DFT results

Task: estimate the transition-state theory on optB88-vdW//r2SCAN+rVV10 (no better than guessing on published processes) result for the initial uptake of (2,4-dimethylpentadienyl)(ethylcyclopentadienyl)ruthenium with no inhibitor on bare Mo(110) versus amorphous SiO2 with 4.1 OH per nm² (precursor at 10 Pa) (remark: r2SCAN+rVV10 missed its lab check on sticking probabilities; first steps on ideal surfaces, not a film's selectivity; one patch of a glass that a learned potential made; the slab has a lower form; this approach missed its lab check on selectivity; uptake on Mo(110) may be too high; uptake on SiO2 is rough).
Answer: log10 of the uptake rate on Mo(110) over that on SiO2 (250 °C) 4.3 and log10 of the uptake rate on Mo(110) over that on SiO2 (350 °C) 3.4